Simulation summary

* AgInO (Cmme): PBEsol density of electronic states g(E) within roughly 0.2 eV on either side of the Fermi level 0.106 states/eV per atom
* FeMnGe (Pmmn), P = 8 GPa: r2SCAN density of electronic states g(E) within roughly 0.2 eV on either side of the Fermi level 0.372 states/eV per atom, near-E_F spin polarization -34.74 %, max. atomic spin moment m_s 3.196 μB
* In3Ru2Mn (P4/mmm): PBEsol density of electronic states g(E) within roughly 0.2 eV on either side of the Fermi level 0.572 states/eV per atom, near-E_F spin polarization -29.71 %, max. atomic spin moment m_s 3.078 μB, magnetocrystalline anisotropy energy (positive for an easy axis) -0.079 meV per atom, uniaxial magnetocrystalline anisotropy constant K_u (positive for easy axis) -0.774 MJ/m³, element-resolved orbital moment for the most magnetic element 0.038 μB
* MoTa3N2 (P3m1), -3% equibiaxial strain in (0001): HSE06 density of electronic states g(E) within roughly 0.2 eV on either side of the Fermi level 0.399 states/eV per atom, E_strain 20.40 meV per atom, average in-plane stress (σ_xx + σ_yy)/2 (tensile > 0) -7.383 GPa
* Ru2CeAs2 (I4/mmm), lattice fixed to that of CeRu2P2: LDA density of electronic states g(E) within roughly 0.2 eV on either side of the Fermi level 0.853 states/eV per atom
* Nb2GaAl3 (R-3m): AM05 (remark: doubtful) density of electronic states g(E) within roughly 0.2 eV on either side of the Fermi level 0.600 states/eV per atom
* CuAg2Li3 (Amm2), -2% equibiaxial strain in (001): PBEsol density of electronic states g(E) within roughly 0.2 eV on either side of the Fermi level 0.324 states/eV per atom, E_strain 3.484 meV per atom, average in-plane stress (σ_xx + σ_yy)/2 (tensile > 0) -1.915 GPa
* CuPdHf (I4mm): r2SCAN density of electronic states g(E) within roughly 0.2 eV on either side of the Fermi level 0.360 states/eV per atom, average Fermi velocity 5.349 10⁵ m/s, Hill-averaged shear modulus G_H 62.57 GPa, isotropic Young's modulus in the Voigt–Reuss–Hill (VRH) scheme 166.4 GPa, C11 203.3 GPa, C12 151.8 GPa